Crystal & Space group & System & Theory & Calculated smallest direct gap [eV] \\
\hline
PbHgSSe & R3m & - & GGA-PBEsol & 0.791 \\
ordered Ge0.375Si0.625 & Cm & - & GGA-PBE & 0.970 \\
lead titanium oxide (PbTiO3) & P4mm & +3.6% biaxial strain in the (001) plane, other dimensions held & LDA & 1.769 \\
Sn3SSe2 & P-3m1 & at 1.5 GPa & HSE & 0.345 \\